When BaMoO3 (Pm-3m) is measured, a = 4.04 Å (perovskite type) and the density is 7.079 g/cm³ (perovskite type, X-ray cell volume). According to GGA-PBEsol, cubic perovskite BaMoO3 (space group Pm-3m) has a lattice constant a of 4.013 Å, a density of 7.225 g/cm³ and a mean distance to the nearest neighbour of 2.173 Å.